* initially unpassivated iridium (100) surface with fluorine adsorbed to an areal density of 3.4 atoms/nm², surface unit cell of 1.18 nm²: RPBE//r2SCAN+rVV10 (remark: r2SCAN+rVV10 missed its lab check on level shifts) electronic work function 5.69 eV, work function shift with respect to the unmodified surface 0.29 eV
* CH3C/θ-CuAl2(101) (Al/Cu-terminated), 1.41 nm² surface supercell: rev-vdW-DF2 (remark: the surface itself rearranges; at best metastable in rev-vdW-DF2) work function at an adsorbate density of 7.1 nm⁻² 3.99 eV, mean Bader partial charge summed over each adsorbate, at 7.1 adsorbates per square nanometer -1.73 e
* Ni2Al3 in #164, unsupported 1.2-nm-thick nanosheet with (11-20) faces, made, number of atomic layers N = 6: r²SCAN (remark: this method missed its lab check on elements' work functions) workfunction ϕ 4.80 eV